* trigonal Cd$_{3}$SSe$_{2}$ [#156], +3.6% uniaxial strain along [0001]: DFT (r2SCAN) volume 28 Å³/atom
* orthorhombic Sn$_{4}$PdLa [#63]: DFT (r2SCAN) formation energy -0.5 eV/atom